Computed values

[r2SCAN] amorphous InGaZnO₄ generated with a cooling rate of 3 K/ps, Ga atom (bonded to 5 O at 1.84 to 2.12 Å), defect-free, quenched sample 1 (remark: such values missed their lab check; a learned potential made the glass): quadrupole coupling C_Q of ⁷¹Ga = -13.1 MHz, field-gradient asymmetry η = 0.88